Calculated properties

ωB97X-D3(BJ) gives the formation of V(CH3O)(OH)Cl3 from VOCl3 and CH3OH via gas-phase addition a net atomic charge of V in the product from Hirshfeld population analysis of 0.46 e.